| Compound | Symmetry | Functional | Result |
|---|---|---|---|
| CaS·2H2O | P4mm | r2SCAN+rVV10 | mean atomic volume 10.2 Å³ per atom |
| Ca2RhOsO6 | P21/c | r2SCAN | mean atomic volume 11.4 Å³ per atom |
| CuScSiSe4 | I-4 | r2SCAN+rVV10 | formation energy -0.83 eV atom⁻¹ |
| WRe2B | Pnma | PBE | magnetic moment 0.00 μB/atom |
| InGaSe3 | R3m | r2SCAN+rVV10 | mass fraction released as Se in the first step 18.7 % |
| CaPt | Pm-3m | PBE | mean atomic volume 21.3 Å³ per atom |
| LuSc2RhC4 | C2/m | r2SCAN | formation energy -0.57 eV atom⁻¹ |
| Rb5Au3O2 | Pbam | PBE | formation energy -0.72 eV atom⁻¹ |